Density, by material and method

TlCl2 (I41/a). Calculations give 4.83 g/cm³ with rev-vdW-DF2, 4.99 g/cm³ with r2SCAN+rVV10, 4.92 g/cm³ with HSEsol and 4.78 g/cm³ with r2SCAN meta-GGA. Experiment gives 4.64 g/cm³ (scheelite type).

defect chalcopyrite ZnGa2S4. Calculations give 3.624 g/cm³ with DFT (PBE), 3.88 g/cm³ with DFT (PBEsol), 3.77 g/cm³ with r2SCAN meta-GGA, 3.71 g/cm³ with HSE06 hybrid DFT and 3.84 g/cm³ with r2SCAN+D4. In the lab it is 3.7 g/cm³ and 3.8 g/cm³ (defect chalcopyrite, structure uncertain).

marcasite-type RuAs2 (Pnnm). Calculations give 8.38 g/cm³ with DFT (PBEsol), 8.24 g/cm³ with r2SCAN meta-GGA, 8.089 g/cm³ with DFT (PBE), 8.498 g/cm³ with DFT-LDA and 8.41 g/cm³ with HSE06 hybrid DFT. In the lab it is 8.364 g/cm³ (loellingite, 298 K) and 8.25 g/cm³ (anduoite (marcasite type)).

RuAsSe (P21/c). Calculations give 8.06 g/cm³ with r2SCAN+rVV10, 7.99 g/cm³ with r2SCAN meta-GGA and 8.172 g/cm³ with HSE06 hybrid DFT. Measurements give 8.11 g/cm³ (arsenopyrite type, 298 K, X-ray density).